Calculated properties

the (001) B2 Co2 Dy1 surface (I4/mmm, tetragonal) was studied in DFT-r2SCAN, where its adsorption energy of the undissociated CH₄ molecule with the r²SCAN meta-GGA equals -0.18 eV.
The (112) surface of ThNiRhGa2 (P4/nmm) was studied in DFT-r2SCAN, where its adsorption energy of the undissociated CH₄ molecule with the r²SCAN meta-GGA equals -0.28 eV.
Within DFT-r2SCAN, the (110) Rh1 Ru1 Y2 surface (Fm3̄m, cubic) is found to have an adsorption energy of the undissociated CH₄ molecule with the r²SCAN meta-GGA of -0.12 eV.
The (110) surface of 3C-SiC (F-43m) was studied in DFT-r2SCAN, where its adsorption energy of the undissociated CH₄ molecule with the r²SCAN meta-GGA equals -0.09 eV.
the (0001) Cr3 Nb9 S16 surface (P3̄m1, trigonal) was studied in DFT-r2SCAN, where its adsorption energy of the undissociated CH₄ molecule with the r²SCAN meta-GGA equals -0.43 eV.
The (0001) surface of Al6C3N2 (R-3m) was studied in DFT-r2SCAN, where its adsorption energy of the undissociated CH₄ molecule with the r²SCAN meta-GGA equals -0.07 eV.
the (010) Cu1 La8 Ni2 Ru1 surface (Pm, monoclinic) was studied in DFT-r2SCAN, where its adsorption energy of the undissociated CH₄ molecule with the r²SCAN meta-GGA equals -0.13 eV.
Within DFT-r2SCAN, the (110) half-Heusler ZrRuTe surface is found to have an adsorption energy of the undissociated CH₄ molecule with the r²SCAN meta-GGA of -0.25 eV.
Within DFT-r2SCAN, the (101) As3 La3 N2 Zn3 surface (P2₁/m, monoclinic) is found to have an adsorption energy of the undissociated CH₄ molecule with the r²SCAN meta-GGA of -0.16 eV.
the (211) Ni3 Sc5 surface (P4/ncc, tetragonal) was studied in DFT-r2SCAN, where its adsorption energy of the undissociated CH₄ molecule with the r²SCAN meta-GGA equals -0.25 eV.
Within DFT-r2SCAN, the (103) Mo1 N2 Y1 surface (Pnma, orthorhombic) is found to have an adsorption energy of the undissociated CH₄ molecule with the r²SCAN meta-GGA of -0.09 eV.
Within DFT-r2SCAN, the (112̄0) Pt1 Re3 Ti5 surface (P3m1, trigonal) is found to have an adsorption energy of the undissociated CH₄ molecule with the r²SCAN meta-GGA of -0.16 eV.